Computed values

Calculations on a S_Sb center (site 2 of 3) in Ga3 In4 Sb7 (R3, #146) (sublattice concentration 1/14) with r2SCAN meta-GGA (remark: doubtful) yield a substitution energy of -0.19 eV.

Calculations on a H_i^0 center in Ga1 Mg14 Sn1 (Amm2, #38) (32-atom supercell) with EV93 yield a density of electronic states g(E) within roughly 0.4 eV on either side of the Fermi level of 0.384 states/eV per atom.

Calculations on the (11-20) face of As1 Mo1 (P-6m2, #187) (10.0 Å thick layer) with rMS-RPBEl yield a work function Φ of 4.43 eV.

Calculations on the (11-20) face of Mo1 N2 Nb1 (P6_3/mmc, #194) (4.3 Å thick layer) with DFT (PBEsol) yield a surface formation energy of 2.96 J/m2.

Calculations on a Va_Ga^0 center (next to 8 Al and 4 Ga) in Al7 Ga5 (C2/m, #12) (36-atom supercell) with r2SCAN meta-GGA yield a density of electronic states g(E) within roughly 0.4 eV on either side of the Fermi level of 0.385 states/eV per atom.

Calculations on C1 Ge4 Si4 Sn1 (Cm, #8) with DFT (PBEsol) yield a volume per atom of 19.8 A^3/atom.

Calculations on Cd1 Ga1 Pd4 (P1, #1) with r2SCAN meta-GGA yield a crystallographic density Dx of 10.74 g/cm^3, an average nearest-neighbor distance ⟨dNN⟩ of 2.613 angstrom, an average distance between Cd and its 12 nearest neighbours of 2.879 angstrom and an average distance between Ga and its 12 nearest neighbours of 2.842 angstrom.

With revTPSS, we obtain for C5 Sn3 (P-43m, #215) a volume per atom of 13.0 A^3/atom.